[PBEsol on HSE06 geometries] zinc-blende GaP (F-43m), Mg on Ga's site next to a vacancy of P, charge +1, spin 1/2, about C3v symmetry, nucleus: P with 3 Ga at 2.32 to 2.35 Å and 1 Mg at 2.46 Å, 4.65 Å from the atom with the most spin, mean of 3 alike (remark: this charge is never the stable one; the isotropic part lacks core polarization; in a test radical the isotropic part was over 25% off the all-electron value): isotropic ³¹P hyperfine coupling a = 1.55 MHz, axial ³¹P hyperfine coupling b (A∥ = a + 2b) = 4.30 MHz